| Formula | Symmetry | Method | Formation energy from the elements [eV per atom] |
|---|---|---|---|
| CdLaSbS | R$\bar{3}$m, No. 166 | PBEsol | -1.17 |
| Fe$_3$YPb$_2$O$_8$ | P4/mmm, No. 123 | r2SCAN | -1.89 |
| BeRbAs | P6$_3$/mmc, No. 194 | HSE06 | -0.43 |
| CoPbLiH$_6$ | P3m1, No. 156 | MACE-MPA-0 (machine-learned potential) | -0.07 |